Computed values

amorphous Ga-Zn-O with Ga:Zn = 5:1, O atom (bonded to 2 Ga and 1 Zn at 1.85 to 1.89 Å), undefected host, quenched structure no. 8
functional: LAK on r2SCAN geometries
remark: such values missed their lab check; a learned potential made the glass
¹⁷O quadrupole coupling C_Q (eQV_zz/h): 5.82 MHz